Simulation summary

Pb2SnTiO6 (P4/mmm, #123); r²SCAN (remark: doubtful); mean electron mass 0.77 electron masses
Nb3HfO8 (Immm, #71); r2SCAN+rVV10; volume 12 Å³ per atom